Crystal; Symmetry; Case; Method; Remark; Result
CaLa intermetallic; P-6m2, No. 187; -; r2SCAN; -; volume per atom 40 Å³ per atom
Cs2CaMgP2 (cesium calcium magnesium phosphide); P-4m2, No. 115; -; PBEsol; without LO-TO splitting; highest phonon wavenumber at q = 0 (without LO–TO splitting) 294 cm-1
Ti3MoSi2 (titanium molybdenum silicide); Fmm2, No. 42; [010] axis strained by +2%, remaining dimensions unchanged; r2SCAN; -; "average nearest-neighbour interatomic distance 2.564 Å; d_min(Ti–first shell) 2.607 Å; longest Ti bond length in the first coordination shell 3.295 Å"
strontium orthovanadate; R-3m, No. 166; -3.6% (0001) biaxial strain, out-of-plane dimension fixed; PET-OMAD-S+D3(BJ) (machine-learned potential); -; "energy relative to the unstrained structure 22.27 meV per atom; average in-plane stress (tensile positive) -8.083 GPa"